* Si(100)-(2×1):H,OH (one of each per dimer, OH at the same end of every dimer in a row), band of the bend of SiH bonded to three Si (2 modes per cell) at the reacting site after the step O-H* + O-HfCl3* → (O)2HfCl2* + HCl (earlier: HfCl4 binds at O-H and loses Cl as HCl), 1.2 nm² supercell: r2SCAN+rVV10 (remark: not checked against measurements; the product may have lower forms) surface-normal component of the infrared intensity per cell 0.9 km/mol
* α-cristobalite SiO2(101) with 4.9 single silanols per nm², band of the rock of CH3 bonded to C (mixed with the rock of CH2 bonded to C and N; the 2nd highest in wavenumber of 3 such; one mode per cell) at the reacting site after the step O-H* + SiMe3(NEt2) → O-SiMe2(NEt2)* + CH4, 1.6 nm² cell: rev-vdW-DF2 (remark: not checked against measurements; the product may have lower forms) surface-normal component of the infrared intensity per cell 1.3 km/mol
* amorphous InGaZnO₄ with a surface OH density of 6.9 nm⁻², band of the Ga-O stretch of OH bonded to Ga (one mode per cell) at the reacting site after the step O-SiH3* + H2O → O-SiH2(OH)* + H2 (earlier: SiH3(NiPr2) binds at O-H and loses NiPr2 as HNiPr2), 1.2 nm² supercell: PBEsol (remark: not checked against measurements; one small patch, and a learned potential made the glass; the product may have lower forms; rough, from few k-points) infrared band strength per cell, summed over the two in-plane axes 63 km/mol
* hydroxylated (0001) surface of α-Al₂O₃ at a bridging OH coverage of 15.3 nm⁻², band of the bend of CH bonded to two C and Ru (mixed with the skeletal bend at CH bonded to two C and Ru; the 5th highest in wavenumber of 7 such; 3 modes per cell) at the reacting site after the step Ru(chd)(CO)3 → Ru(chd)(CO)2* + CO (chd = 1,3-cyclohexadiene), 1.4 nm² supercell: rev-vdW-DF2 (remark: not checked against measurements; the product may have lower forms) surface-normal component of the infrared intensity per cell 1.6 km/mol
* bare molybdenum (110) substrate, band of the bend of CH bonded to two C and two Mo (the 3rd highest in wavenumber of 3 such; one mode per cell) at the reacting site after the step aniline → NHPh* + H* (aniline dissociates at a bond to H), 1.1 nm² supercell: rev-vdW-DF2 (remark: not checked against measurements; the product may have lower forms) surface-normal component of the infrared intensity per cell 7.9 km/mol
* β-Si3N4(0001) with 6.0 NH2 and 6.0 NH per nm², band of the antisymmetric N-H stretch of weakly hydrogen-bonded NH2 bonded to Si (the lower in wavenumber of 2 such; 2 modes per cell) at the reacting site after the step N-H* + HfI4 → N-HfI3* + HI, 1.5 nm² cell: r2SCAN+rVV10 (remark: not checked against measurements; the product may have lower forms) surface-normal component of the infrared intensity per cell 1.0 km/mol
* Ru(0001), with a quarter layer of O in hcp hollows (2×2), band of the Ru-C stretch of CH bonded to two C and Ru (mixed with the antisymmetric Ru-C stretch of C bonded to two C and three Ru; one mode per cell) at the reacting site after the step RuCp2 → C10H9Ru* + H* (RuCp2 dissociates at a C-H bond of a ring), 1.0 nm² cell: rev-vdW-DF2 (remark: not checked against measurements; the product may have lower forms) surface-normal component of the infrared intensity per cell 7.2 km/mol
* bare iridium (111) substrate, band of the antisymmetric C-H stretch of CH3 bonded to Al and Ir (the lower in wavenumber of 2 such; one mode per cell) at the reacting site before the step Cl* + AlMe2* → AlMe2Cl (earlier: AlMe2Cl monomer dissociates at its bond to Cl), 1.0 nm² supercell: r2SCAN+rVV10 (remark: not checked against measurements) surface-normal component of the infrared intensity per cell 0.0 km/mol
* (10-10) surface of AlN with one NH₂ group bonded to each outermost aluminum and one hydrogen atom to each outermost nitrogen, band of the antisymmetric N-C stretch of CH3 bonded to N (mixed with the rock of CH3 bonded to N; the lower in wavenumber of 2 such; one mode per cell) at the reacting site after the step N-H* + Hf(NMe2)4 → N-Hf(NMe2)3* + HNMe2, 0.9 nm² supercell: r2SCAN+rVV10 (remark: not checked against measurements; noisy force constants; the product may have lower forms) surface-normal component of the infrared intensity per cell 1.1 km/mol
* amorphous HfO₂ with a surface OH density of 6.7 nm⁻², band of the O-H stretch of OH bonded to two Hf (2 modes per cell) at the reacting site before the step O-H* + MoO2Cl2 → O-MoO2Cl* + HCl, 1.2 nm² supercell: PBEsol (remark: not checked against measurements; one small patch, and a learned potential made the glass) surface-normal component of the infrared intensity per cell 65 km/mol